Calculated properties

densified vitreous SiO2, one He atom, at one cell's bottleneck, in a ring of 6 Si and 6 O atoms, centred 1.85 Å from the nearest atom of the undisturbed glass, closest contact He to O 2.13 Å, at the transition state by r2SCAN+rVV10 (remark: the glass is a bond-switching model) -> Bader effective charge of helium -0.02 e, Δr_max of the host atoms 0.30 angstrom, strain energy E_strain of the host glass 0.14 eV
dissociative attachment process e + AlHBr2 → H + AlBr2⁻ in the gas phase by B2GP-PLYP-D3(BJ)//ωB97X-D3(BJ) (remark: not checked against measurements) -> thermodynamic energy threshold E_thr at 0 K 0.99 eV
Y-on-Hf substitutional defect at a head-to-tail 90° domain wall parallel to (011) in polar o-phase (Pca21) HfO2, a twin that exchanges b and c, by the operation (a,c,b), charge -1, defect at (0, 0, 0) of the non-polar parent's cell, one defect per 74 Å² of wall by LDA on r2SCAN+rVV10 geometries (remark: not checked against measurements; the periodic cell distorts the wall's potential step; uncorrected for its images' field, which can attract the wall) -> energy of attraction between the defect and the domain wall (negative if they repel) 0.041 eV, absolute energy difference between the two domains 0.001 eV
substitutional nitrogen impurity (N_O) in amorphous Ga2O3, at an O site originally bonded to Ga at 1.83 Å, Ga at 1.93 Å, Ga at 1.95 Å, Fermi level at the conduction band minimum, against ½N2 and ½O2 by HSE06 hybrid DFT (remark: a learned potential made the glass; not checked against measurements, and a related check on crystals missed; one site in one model) -> energy of formation for charge state +1 6.13 eV, energy of formation for charge state -1 2.88 eV
titanium(III) bromide (space group No. 148) by RPBE//rev-vdW-DF2 (remark: not checked against measurements; has imaginary modes; open d shells are described poorly without a U) -> ΔG_f(200 °C) from Ti(s) and Br2(g, 1 bar), harmonic approximation -0.884 eV atom⁻¹, ΔG_f(300 °C) from Ti(s) and Br2(g, 1 bar), harmonic approximation -0.827 eV atom⁻¹, ΔG_f(400 °C) from Ti(s) and Br2(g, 1 bar), harmonic approximation -0.771 eV atom⁻¹
BHF⁺ formation from gas-phase BHFCl (e⁻ + BHFCl → BHF⁺ + Cl + 2e⁻) by ωB97M-V//ωB97X-D3(BJ) (remark: not checked against measurements) -> thermodynamic energy threshold E_thr at 0 K 13.21 eV
tetragonal (P42/nmc) ZrO2 with Ga on 6.25% of the cation sites and V on 6.25% of the cation sites, stress-free, one quasi-random Zr28Ga2V2O64 cell by r2SCAN+rVV10 (remark: the tetragonal cell is distorted, and is tetragonal only on average) -> volume/cation 33.65 Å³
CH2OH adsorbed on Mo(111) by RPBE//rev-vdW-DF2 (remark: the same calculation in rev-vdW-DF2 missed its lab check) -> formation energy taking CH4(g), H2O(g) and H2(g) as reference states 1.30 eV
ZnTe (space group F-43m), Sb on Zn's site by HSE06 hybrid DFT -> shortest Sb–Te bond length, q = +2 2.82 angstrom, Sb dopant offset from the lattice site at q = +2 0.03 angstrom, shortest Sb–Te bond length, q = +1 2.86 angstrom, Sb dopant offset from the lattice site at q = +1 0.28 angstrom, shortest Sb–Te bond length, q = 0 2.82 angstrom, Sb dopant offset from the lattice site at q = 0 1.11 angstrom
In-Ga-Zn oxide (amorphous, 2:1:3 metal atomic ratio), O atom (bonded to 2 In and 1 Ga; 2.55 Å from the defect) at an O vacancy holding two H (charge 0; as two H on metals; the missing O was bonded to 1 In, 1 Ga and 2 Zn; nearest metals Ga at 1.9 Å, Zn at 2.1 Å, Zn at 2.1 Å, In at 2.4 Å and Zn at 3.3 Å) by HSE06 on r2SCAN geometries (remark: such values missed their lab check; a learned potential made the glass) -> ¹⁷O quadrupolar coupling constant C_Q 5.15 MHz
GeSi3 (space group P-4m2), interstitial Na, an ordered alloy by DD-RSH-CAM (remark: a lower state may be missing; this method missed its lab check) -> max. stable charge state q 1 e, lowest value of q among the stable charge states 0.00 e
dehydrogenation of N2H4* to NH2NH* by adsorbed N,N'-dimethylacetamidinate to form the adsorbed amidine on Ru(0001), HMe-amd: N,N'-dimethylacetamidine, Me-amd: N,N'-dimethylacetamidinate by optB88-vdW//rev-vdW-DF2 (remark: not checked against measurements) -> energy change of the surface reaction, each species adsorbed on its own -0.33 eV
NH2- and H-covered GaN(10-10), each outermost Ga bearing one NH2 and each outermost N one H, reaction N-H* + N-GaMe2* → (N)2GaMe* + CH4 (later ligand exchange; following N-H* + GaMe3 → N-GaMe2* + CH4; the grafted Ga is bonded to one N and one NH2 of the surface), 0.99 nm² cell by r2SCAN+rVV10 -> Bader charge of reacting N (TS) -1.27 e, Bader charge of reacting H (TS) 0.40 e, Bader charge of reacting Ga (TS) 1.53 e, Bader charge of reacting C (TS) -0.44 e
the reaction TiCl* → Ti* + Cl* on Si-terminated TiSi(210) (axes b < c < a) by RPBE//rev-vdW-DF2 (remark: this method puts whole depositions too far uphill) -> energy change of the surface reaction, each species adsorbed on its own 1.05 eV
gas-phase dissociative ionization e⁻ + Zr(SiMe3)Cl3 → Zr(SiMe3)Cl2⁺ (rearranged) + Cl + 2 e⁻ by ωB97M-V//ωB97X-D3(BJ) (remark: not checked against measurements) -> thermodynamic energy threshold E_thr at 0 K 11.41 eV
gaseous C2N2⁻, doublet, anion of: cyanogen by ωB97X-D3(BJ) -> Hirshfeld charge on each N atom -0.42 e, Hirshfeld charge on each C atom -0.08 e, Hirshfeld spin population on each N atom 0.32, Hirshfeld spin population on each C atom 0.18
H_i defect in amorphous In-Zn oxide, cation ratio In:Zn = 1:3, 153-atom sample no. 7, Fermi level at the conduction band minimum, against ½H2 by r2SCAN meta-GGA (remark: a learned potential made the glass; not checked against measurements) -> E_f at the most stable site (q = +1) -1.56 eV, defect formation energy at the lowest-energy site (q = -1, only the hydride counted for q = -1) 1.11 eV
C2H2(ads) → CHC(ads) + H(ads) on Si-terminated CoSi2(111) by r2SCAN+rVV10//rev-vdW-DF2 (remark: not checked against measurements) -> energy change of the surface reaction, each species adsorbed on its own 0.87 eV
Si3N4/Al0.25Ga0.75N (polar faces), N atom (bonded to 3 Ga at 1.87 to 1.88 Å; 3.6 Å from the defect's centre; 0.8 Å into the Al0.25Ga0.75N from the interface at the N face (000-1) of Al0.25Ga0.75N) at a Si dangling bond (backed by three N) (charge 0; spin moment 1 μB; 1.0 Å into the amorphous Si3N4 from the interface at the N face (000-1) of Al0.25Ga0.75N) in a stack by PBEsol ΔSCF on HSE06 geometries (remark: atoms' shifts narrowly missed their lab check; one small model of the interface) -> contribution of initial-state effects to the nitrogen 1s XPS shift compared with the same atom without the defect 0.01 eV, screening part of the defect-induced N 1s core-level shift (same atom, with vs. without the defect) -0.01 eV
biaxially strained H-covered Si(001)-(2×1), ε = −1.5%, reaction BH3(g) + H* → BH2* + H2(g) (exchange with a surface group; the two bonds swap partners) at a surface Si atom, 2.29 nm² cell by HSE06-D3(BJ)//r2SCAN+rVV10 (remark: not checked against measurements; a higher saddle may lie on the way; no saddle was found) -> ΔE‡ (from the adsorbed state) 0.88 eV
formation of the Ru(CO)3⁺/F⁻ ion pair in electron collisions with free RuF(CO)3 molecules by PBE0-D3(BJ)//ωB97X-D3(BJ) (remark: not checked against measurements) -> thermodynamic energy threshold E_thr at 0 K 8.38 eV
(0001)-oriented α-Al2O3 with a hydroxylated surface (15.3 bridging OH sites/nm²), ordered monolayer of the aminosilane C15H35NSi (O-H* + R-SiMe2(NMe2) → O-SiMe2R* + HNMe2, R = undecyl), 2.56 molecules per nm², 2 per cell by optB88-vdW on rev-vdW-DF2 geometries (remark: this kind of calculation missed its lab check; such changes were mostly too negative) -> vacuum level shift ΔE_vac on coating, excluding band bending 0.27 eV
an isolated pair of neutral S and Te atoms, lowest electronic state found, relative to the separate atoms by scalar-relativistic r2SCAN (remark: not checked against measurements) -> pair interaction energy at an interatomic distance of 2.2 Å -3.828 eV
second transition state in the aqueous cleavage of the In-N bond of [In(OH)3-NH2]⁻ (a cluster model of InN in an alkali) by HF2⁻, 3 further explicit waters, etchant at 1 mol/L, a path on which the metal first binds the new group; at this point: In-F forms by ωB97M-V/SMD//B3LYP-D4 (remark: continuum solvation is poor at so high a charge) -> In-N Wiberg bond order (bond to the leaving group) 0.32, IAO net charge q(In) of the central atom 1.53 e, charge of the departing N atom in the intrinsic atomic orbital basis -0.81 e, Wiberg index of the developing In···F bond 0.09
gas-phase reaction CoCp(CO) + Si(CH3)(OSiH3)3 → Co(Si(OSiH3)3)(CH3)Cp(CO), second reactant: a molecular model of a methyl; surface modeled: a low-k organosilicate by PBE0-D3(BJ)//ωB97X-D3(BJ) (remark: not checked against measurements; another of the model's groups binds in the highest saddle, which may lie too low) -> activation enthalpy at 298 K relative to the separated reactants on the singlet surface 59.9 kJ mol⁻¹
In-Ga-Zn oxide (amorphous, 1:2:1 metal atomic ratio), O atom (bonded to 3 Ga at 1.85 to 2.03 Å), defect-free, quenched sample 1 by LAK on r2SCAN geometries (remark: such values missed their lab check; a learned potential made the glass) -> ¹⁷O quadrupolar coupling constant C_Q 4.74 MHz
intermetallic PtAl (space group No. 198), free-standing [111] nanowire (d = 0.42 nm), 8 atoms per repeat, as Al4Pt4 by RPBE on rescaled r2SCAN geometries (remark: partly reconstructed from the ideal cut) -> broadened density of states at the Fermi level (E_F in the band gap) 0.0012 states/(eV atom)
Cl substituting for Si at the coincidence interface of tetragonal MoSi2(110) with Ti(0001), one solute atom per 0.71 nm², matched at 4:9 surface cells, rotated by 0.1°, Ti strained by 2.8% and 2.5% by RPBE (remark: not checked against measurements; an idealized interface, with no sites tried inside the Ti; a lower structure may exist; a lower, rearranged form isn't counted) -> minimum segregation energy over all sites, relative to a substitutional site in bulk MoSi2 (negative if bound) -1.67 eV
ruthenium monoaluminide (space group No. 221), step running along the [1-10] direction on the (110) facet, unreconstructed, one layer high, from the vicinal (4 4 -1) surface with terraces 11.9 Å wide, lowest-energy edge termination in PBEsol at midway chemical potentials, whose least coordinated atom is Al with 7 neighbours, with 0.5 more Al atoms per period than the crystal and its terraces would have, for the Al atom with 13 neighbours within 3.09 Å by DFT (PBEsol) -> displacement u_⊥ from the bulk lattice site (normal to the vicinal plane, positive outwards) 0.02 angstrom, average relative bond-length change Δd/d_bulk -0.2 %
m-hafnium dioxide, As_{O}, charge +2, spin 1/2, on the O site with 3 Hf at a mean 2.08 Å, about C1 symmetry, nucleus: Hf with 6 O at 2.02 to 2.29 Å and 1 As at 2.83 Å, 2.83 Å from the atom with the most spin by DD-PBE0 on HSE06 geometries (remark: this charge is never the stable one; the isotropic part lacks core polarization) -> A_iso(¹⁷⁷Hf) 62.6 MHz, axial part (A∥ − A_iso)/2 of the ¹⁷⁷Hf hyperfine tensor 9.58 MHz
calcium-doped Hf0.5Zr0.5O2 in the polar Pca2_1 phase, Ca on 3.12% of cation sites with compensating V_O on 1.56% of O sites, (001) film at +1% biaxial strain, one quasi-random Zr16Hf15CaO63 cell, uniform polarization reversal through the tetragonal structure by r2SCAN+rVV10 (remark: the tetragonal structure is no minimum here, so the path may pass by others) -> average anion displacement relative to the cations 0.514 angstrom, effective charge of an anion over its travel -1.92 e
the gas-phase reaction Ge(NEt2)2 → GeH(NEt2) + EtN=CHMe by transition-state theory on ωB97M-V//PBE0-D3(BJ) (remark: not checked against measurements) -> common logarithm of the unimolecular rate coefficient in the high-pressure limit (s⁻¹), 200 °C -1.8, common logarithm of the unimolecular rate coefficient in the high-pressure limit (s⁻¹), 300 °C 0.9, common logarithm of the unimolecular rate coefficient in the high-pressure limit (s⁻¹), 400 °C 2.8